DFT results

According to HSE06@PBE, the (11-20) surface of wurtzite CdS (space group P63mc) (8.3 Å film) has an ionization potential of 6.78 eV. As measured, CdS (P63mc) has an ionisation energy of 7.21 eV.
According to DFT (PBEsol), a (110)-oriented InGa2P3 surface (space group #36) (3.9 Å film) has a calculated energy band gap of 2.14 eV.
According to Stillinger-Weber (force field), Cd3Hg3S3TeSe2 (space group #157) has a G_VRH of 25.74 GPa, a Hill-averaged Young's modulus of 67.13 GPa, a maximum phonon frequency at Γ (simulation cell) of 339.4 cm^-1, a formation energy referenced to the P3m1 phases of CdHgSTe and CdHgSSe of -0.842 meV/atom, a ν (Hill average) of 0.304 and an isotropic aggregate VP of 3.692 km/s.
According to PBE+D3(BJ), a nanosheet of CuSnO2 (space group #99) (3 layers) (remark: doubtful) has a cleaving energy of 0.44 J/m^2.